First-principles data

* 1T-tantalum diselenide, -3% isotropic strain within the (0001) plane: r²SCAN+rVV10 DOS within ~0.2 eV of E_F 0.450 states/eV per atom, mean carrier speed at the Fermi energy 6.029 10⁵ m/s, E(ε) − E(0) 22.65 meV/atom, average in-plane normal stress (+ tensile, − compressive) -5.437 GPa